First-principles data

r2SCAN run on Li₂MoTe₃ (space group C2/m) finished: density = 5.87 g/cm3, ΔE vs. competing phases = 188 meV atom⁻¹, atomisation energy per atom = 3.16 eV/atom, Fermi-level density of states = 0.27 per eV per atom
UppASD on a fit to orders in HSE06 run on CaMn₂As₂ (space group I4/mmm), couplings: orders-hse06, transition: Néel, kelvin: 300 finished: frequency of the highest-energy spin-wave excitations at 300 K = 33.0 THz, highest-energy magnon linewidth at 300 K = 1.8 THz, Néel temperature TN adopted in atomistic spin dynamics (ASD) = 851 K
r²SCAN+rVV10 run on Au₂O₃Se₃S (space group P1) finished: formation energy from the elements = -0.53 eV/atom
G₀W₀@r²SCAN (with r²SCAN's spin-orbit coupling added) run on TlSe-type TlInTe₂ finished: smallest direct bandgap in single-shot GW (G₀W₀) with spin–orbit effects = 1.21 eV, calculated minimum direct gap minus fundamental gap from G0W0 with spin-orbit coupling = 0.10 eV
r²SCAN+U+rVV10 run on BiMnF6 (space group P21/c) finished: calculated energy gap = 1.91 eV
r2SCAN run on Mg₂HfV (space group P4/nmm) finished: largest atomic magnetic moment = 1.36 Bohr magnetons, energetic preference for ferromagnetism over the lowest-lying alternative ordering = -25 meV per magnetic atom
HSE06+D3 run on YTaF₈ (space group P1̄) finished: formation energy from the elements = -3.73 eV/atom
r2SCAN run on BaHgGe2O6 (space group C2/c) finished: net magnetic moment μ = 0.00 μ_B/atom
r2SCAN run on La₃YO₆ (space group P3̄m1), spin-unpolarized finished: calculated Eg (direct) = 4.11 eV
r²SCAN+rVV10 run on TlGaSe (space group C2/m), spin-unpolarized finished: density = 6.94 g/cm3, atomisation energy per atom = 3.06 eV/atom, Fermi-level density of states = 0.009 per eV per atom
the RPA on the bulk modulus (on r²SCAN's orbitals) run on ZnMoN₂ (space group R3m) finished: RPA bulk modulus = 270 GPa
revTPSS run on Mn₂Ni₆GaGe (space group R3̄m) finished: density = 9.07 g/cm3, Fermi-level density of states = 0.78 per eV per atom
diffusion Monte Carlo on cohesion (with LDA's fixed nodes) run on Sc₂Be₂C₂S (space group P6₃/mmc) finished: cohesive energy E_coh from diffusion quantum Monte Carlo = 5.61 eV/atom
r²SCAN+U run on CsTlFeCrVO₅(PO₄) (space group C2/m) finished: formation energy from the elements = -2.19 eV/atom
r2SCAN run on MgVCrCuZnSn (space group R3̄m) finished: density = 6.29 g/cm3, ΔE vs. competing phases = 85 meV atom⁻¹, atomisation energy per atom = 3.15 eV/atom, Fermi-level density of states = 0.40 per eV per atom
r2SCAN run on V₃Cr₃Ge₂ (space group R3m) finished: calculated energy gap = 0.00 eV